Computed values

Compound, System, Theory, Initial length of the F–Al bond to the surface [Å], "q(F) of the kicked atom (Bader partitioning, before recoil) [e]", pre-recoil average Bader net charge of the aluminum atoms bonded to it [e]
F/Al(100) at a coverage of 18.9 atoms/nm², "recoil ejection of F from the surface, F recoil perpendicular to and away from the surface, site 0.01 Å below the outermost atom, 1 F–Al surface bond, cell area 1.27 nm², 0 K", DFT-r2SCAN, 1.64, -0.84, 2.54